DFT results

Crystal & Symmetry & System & Method & Remark & Result \\
\hline
4H-SiC & P63mc & Nb on Si's site, 4H polytype, charge -1, spin 1, on the quasi-cubic site of Si, about C3v symmetry & PBEsol on HSE06 geometries & - & spin population summed over all C atoms 0.45 electrons; spin population summed over all Nb atoms 1.06 electrons; spin population summed over all Si atoms 0.49 electrons \\
wurtzite BeO & P63mc & Re on Be's site, with the pure elements as reservoirs & rev-vdW-DF2 with HSE06 band edges & not checked against measurements & defect formation energy with E$_F$ halfway between the VBM and CBM 11.44 eV; favoured charge state with the Fermi energy at the middle of the band gap 1 e \\
gas-phase dissociation Sc(OH)(OiPr)2⁻ → Sc(OH)(OiPr)⁻ + OiPr & - & - & ωB97M-V//ωB97X-D3(BJ) & not checked against measurements & D(0 K) 4.48 eV \\
CH$_3$CH$_2$I* → CH$_3$CHI* + H* on acac-precovered Rh(111) (1.9 acac/nm²) & - & 1.57 nm² cell, acac: acetylacetonate & rev-vdW-DF2 & not checked against measurements & energy change of the surface reaction, each species adsorbed on its own 0.05 eV \\
shorted parallel-plate capacitor made of (0001)-oriented WZ AlN and (111)-oriented, titanium-terminated TiN electrodes & - & 8 cation planes thick, rock-salt TiN strained to fit the film, abrupt single-domain model, with 1/3 N added for each outermost cation at its top interface, polarized away from the top interface, at the interface that the polarization points away from & r2SCAN+rVV10 & not checked against measurements & areal density of N(film)–Ti(electrode) contacts 24.0 per nm²; shortest N(film)–Ti(electrode) distance 1.85 Å; mean separation of film N and electrode Ti atoms in contact across the interface 1.94 Å; areal density of Al(film)–Ti(electrode) contacts 36.0 per nm²; shortest Al(film)–Ti(electrode) distance 3.02 Å; mean separation of film Al and electrode Ti atoms in contact across the interface 3.13 Å \\
Mg in the Σ11 (113) symmetric grain boundary with a [1$\bar{1}$0] tilt axis in bcc Mo & - & 1.01 solutes per nm² of boundary & DFT (PBEsol) & the same calculation in r2SCAN missed its lab check & min. E$_{seg}$, E(most stable segregation site) − E(most stable site in bulk Mo) -1.10 eV \\
TiN(111) with a full layer of NH in place of the next N layer & - & band of the N-H stretch of weakly hydrogen-bonded NH bonded to three Ti (4 modes per cell) at the reacting site after the step N-H* + MoO2Cl2 → N-MoO2Cl* + HCl, A$_{cell}$ = 0.9 nm² & r2SCAN+rVV10 & an idealized termination; the product may have lower forms & average length of the stretching bonds 1.018 Å; Cartesian spring constant between the bonded atoms along the internuclear axis 40.6 eV/Å²; hydrogen-bond length from H to Cl or O 2.41 Å \\
tetragonal W$_2$N & I4$_1$/amd & substitutional Y on the W site & RPBE on r2SCAN geometries & not checked against measurements; the host's order may not be its lowest & dissolution energy of Y with elemental bulk Y and W as reference states -1.29 eV \\